Computed values

scalar-relativistic r²SCAN predicts that the oxygen–potassium neutral-atom pair in isolation (spin-polarized (unrestricted), lowest state found) has a net number of unpaired spins (0.35 Å apart) of 1, a net number of unpaired spins (0.4 Å apart) of 1, a net number of unpaired spins (0.45 Å apart) of 1, a net number of unpaired spins (0.5 Å apart) of 1, a net number of unpaired spins (0.6 Å apart) of 1 and a net number of unpaired spins (0.7 Å apart) of 1.